Computed values

SiH3Cl(ads) on Mo3Si(110) with Si termination and a precoverage of 8.9 Si/nm², slab cell with a surface area of 1.35 nm² | rev-vdW-DF2 | Si-H bond length within the adsorbate: 1.49 Å | Si-Cl bond length within the adsorbate: 2.08 Å